Computed values

Cu13Ga2 in P-1 / r2SCAN meta-GGA / mean Bader basin volume (Cu): 11.7 Å³ / mean Bader basin volume (Ga): 12.7 Å³